Computed values

formula  system  theory  remark  result
SiO2 etching by aqueous HF2⁻ plus NH4⁺ (cluster Si(OSiH3)2(OH)-OSiH3, Si-O bond broken)  1 M pre-complexed etchant, +3 explicit H2O, associative route  ωB97M-V/C-PCM//B3LYP-D4  this method missed its lab check  complexation free energy at 25 °C (reactant complex minus separated reactants) 24.6 kJ mol⁻¹; relative Gibbs energy of TS1 (Si-F formation, 25 °C, separated reactants taken as zero) 59.6 kJ mol⁻¹; free energy of intermediate 1 (adduct) at 25 °C with respect to the separated reactants 39.8 kJ mol⁻¹; G_rel of the 2nd TS (H transfer, 25 °C, reference: reactants at infinite separation) 49.9 kJ mol⁻¹; Gibbs free energy change from the separated reactants to the second intermediate, an adduct, at 25 °C 43.1 kJ mol⁻¹; free energy of the third transition state (Si-O bond breaking) with respect to the isolated reactants at 25 °C 50.2 kJ mol⁻¹
Ge–Ge bond scission by aqueous OH⁻ in GeH(SiH3)2-GeH3 (SiGe cluster model)  3 more waters included explicitly, 1 mol dm⁻³ etchant, proceeds directly with no adduct  r2SCAN-D4/SMD//B3LYP-D4  this method missed its lab check  complexation free energy at 25 °C (reactant complex minus separated reactants) 33.8 kJ mol⁻¹; first-step activation free energy measured from the separated reactants (Ge–O formation with Ge–Ge scission and H transfer, 25 °C) 87.0 kJ mol⁻¹; ΔG(separated reactants → intermediate) at 25 °C, with the bond cleaved and a new substituent on the central atom 87.1 kJ mol⁻¹; G_rel of the 2nd TS (H transfer, 25 °C, reference: reactants at infinite separation) 101.5 kJ mol⁻¹; Gibbs free energy of the product complex relative to the separated reactants at 25 °C 47.6 kJ mol⁻¹